Calculated properties

glassy InGaZnO4, O atom (bonded to 1 In, 2 Ga and 1 Zn; 2.75 Å from the defect) at interstitial H (charge -1; as H on metal; nearest metals Ga at 1.6 Å, Ga at 2.6 Å, In at 2.7 Å, Zn at 2.9 Å and Ga at 3.0 Å) / HSE06 on r²SCAN geometries (remark: such values missed their lab check; a learned potential made the glass; usually not the lowest form at this charge) / quadrupole coupling C_Q of ¹⁷O: 2.45 MHz